Computed values

Q: What does HSE give for a Cu–In defect pair (CuZn–InZn) in zinc oxide (most stable configuration of each charge state) (remark: a doubtful electronic state; not checked against measurements)?
A: The change in defect formation energy at -1.5% volumetric strain under hydrostatic deformation, charge state +1, Fermi level at the VBM is 112 meV, the change in defect formation energy at +1.5% volumetric strain under hydrostatic deformation, charge state +1, Fermi level at the VBM is -108 meV, the change in defect formation energy at +2% biaxial strain in the (001) plane for charge state +1, with the Fermi level at the VBM is -260 meV, the formation energy at -1% strain under [100] uniaxial stress relative to the unstrained crystal, charge state +1, energetically most favourable orientation, Fermi level at the valence band maximum is 42 meV and the formation energy at +1% strain under [100] uniaxial stress relative to the unstrained crystal, charge state +1, energetically most favourable orientation, Fermi level at the valence band maximum is -36 meV.

Task: estimate the DLPNO-CCSD(T)/CBS//B3LYP-D4 plus ωB97M-V/SMD solvation result for Si–Si bond rupture on H₂O attack in aqueous medium (silicon represented by the cluster SiH2(SiH3)–SiH3) (in water alone, 1 additional explicit solvent water, direct route with no adduct) (remark: this method missed its lab check).
Answer: Gibbs free energy barrier at 25 °C (largest rise from the reactants or any preceding minimum) 172.7 kJ/mol and log10 of the per-bond transition state theory rate in s⁻¹ at 25 °C in pure H2O -17.5

Q: What does r²SCAN give for a free-standing 1.52 nm diameter [100] nanowire of ScAl (Pm-3m) (32 atoms per repeat, as Al16Sc16)?
A: The fraction of bulk bonds broken in the ideal cut (bond cutoff 3.51 Å) is 19 % and the proportion of under-coordinated atoms in the unrelaxed, as-cut geometry is 62 %.

Task: estimate the PBE0-D3(BJ)/SMD//B3LYP-D4 with no outer waters result for the aqueous conversion of [Zr(C9H6NO)(OH)(H2O)4]²⁺ (distorted pentagonal bipyramidal, singlet, ligand bound by 1 phenolic O and 1 ring N) to [Zr(C9H7NO)(OH)2(H2O)4]²⁺ (pentagonal bipyramidal, singlet, ligand bound by 1 phenolic O, protonated at ring N) (balanced by liquid water; ligand, in any protonation state: 8-hydroxyquinolinate) (remark: not checked against measurements).
Answer: ΔG°(25 °C) 8.7 kJ/mol

Task: estimate the r²SCAN result for aluminum nitride (F-43m, cubic) ((111)[-1-12] shear loading, all other σij = 0).
Answer: linear-elastic shear modulus 93 GPa

Task: estimate the r2SCAN molecular dynamics result for one impact of a neutral 25 eV Ar atom on β-Si3N4(0001) carrying 6.0 NH2 and 6.0 NH per nm² and 5.3 nm⁻² of added HCl (incident along the normal, on a line that passes 1.56 Å from Cl 2.5 Å above the top and 0.60 Å from H 0.7 Å above the top, slab at 0 K) (remark: one trajectory, not a mean).
Answer: maximum E_recoil over all N atoms of the slab 1.09 eV, maximum E_recoil over all H atoms of the slab 0.56 eV and maximum E_recoil over all Cl atoms of the slab 7.19 eV

Q: What does r²SCAN give for a Zn–Li defect pair (Zn_Ga–Li_i) in gallium nitride (charge 0, atom: Zn with 4 N at 1.93 to 2.11 Å and 1 Li at 2.24 Å, part of the defect)?
A: The QTAIM atomic charge of Zn in the ground state is 1.06 e.

Q: What does HSE06 (relaxed in HSE06) give for a-InGaZnO (In:Ga:Zn = 2:3:1) with one O atom replaced by Cl (on a fourfold-coordinated O site with Ga (1.94, 2.06 Å) and In (2.23, 2.37 Å) neighbors in the defect-free host) (remark: a learned potential made the glass; not checked against measurements; one site in one model)?
A: The Fermi level, counted upwards from the conduction band minimum, at which the ion takes two electrons and parts into a neutral O vacancy and a distant ion (charge +1) is 0.79 eV.

Q: What does HSE06 on r2SCAN geometries give for wurtzite CdSe (P6₃mc) containing 1.1×10²¹ cm⁻³ of Ga on the Cd site (6.25% substitution) (non-SOC calculation, ordered array of charge-neutral dopants, undoped r2SCAN+rVV10 cell parameters) (remark: not checked against measurements; the Fermi level is uncertain)?
A: The height of the Fermi level above the conduction band bottom is 1.454 eV.

Task: estimate the rev-vdW-DF2 result for an ordered monolayer of the amine C8H19N (R-NH2 → RNH2*, R = octyl) on bare Cu(110) (3.72 molecules per nm², 1 per cell).
Answer: number of gauche defects in the tails 0 per cell, mean molecule–substrate bond count 1 per molecule and distance from the adsorbed molecule's N to the surface Cu it is bonded to 2.08 Å

Q: What does r²SCAN give for an In atom (bonded to 5 O; 3.73 Å from the defect) at an O vacancy holding two H (charge +2; as one H on metal and a hydroxyl; the missing O was bonded to 4 Zn; nearest metals Zn at 1.9 Å, Zn at 1.9 Å, Zn at 2.0 Å, Zn at 2.0 Å and Ga at 3.6 Å) in amorphous InGaZnO_x (In/Ga/Zn molar ratio 5/1/6) (remark: not checked against measurements; a learned potential made the glass; without the cell's charged background, about 0.2 eV higher per unit of positive charge; with the core hole its sign may differ)?
A: The initial-state chemical shift of the In 1s binding energy from its mean in the defect-free film is 0.12 eV and the defect-induced initial-state shift in the In 1s binding energy of the same atom is 0.02 eV.

Q: What does HSE give for As on C's site next to interstitial C in C (Fd-3m) (charge +2, spin 1/2, about Cs symmetry, nucleus: C with 4 C at 1.52 to 1.55 Å, 2.29 Å from the atom with the most spin, mean of 2 alike)?
A: The ¹³C hyperfine A-tensor eigenvalue closest to zero is 25.3 MHz, the A(¹³C) principal value (second largest in magnitude) is 26.0 MHz, the ¹³C hyperfine tensor eigenvalue with the largest absolute value is 41.0 MHz and the core contribution to A_iso(¹³C) is -4.53 MHz.

Q: What does r2SCAN+rVV10 give for the removal of one surface atom as H2O(g) on initially pristine α-MoO3(010) with HBr adsorbed at 1.5 nm⁻² (1.29 nm² surface cell) (remark: not checked against measurements; an upper bound; the slab may be too thin)?
A: The lowest removal energy found among the sites, with any ligands supplied by the surface is 0.98 eV.

Task: estimate the GGA-PBEsol result for a 2-atom Ti cluster on TiN(111) capped by 1 ML NH occupying the N sites of the following layer (minimum-energy geometry found, adsorbate–surface reaction allowed) (remark: the same calculation in r2SCAN+rVV10 missed its lab check; it reacts with the surface, and a lower structure may well be missing; an idealized termination).
Answer: Eb/n relative to isolated adatoms (positive = attractive) 0.02 eV and E_f/atom, referenced to the bulk metal -0.98 eV

Task: estimate the rev-vdW-DF2 result for antimony(III) telluride (R-3m, rhombohedral) (tetradymite structure, uniaxial tension along [0001], other stresses relaxed) (remark: not checked against measurements).
Answer: critical engineering strain εc at peak tensile stress 11 %

Q: What does HSE give for an Ag-for-Ga substitution (AgGa) in luzonite Ga0.75Al0.25As (P-43m, cubic) (ordered alloy)?
A: The nearest-neighbour Ag–As distance, charge state -1 is 2.52 Å and the distance of the Ag atom from the lattice site, charge -1 is 0.02 Å.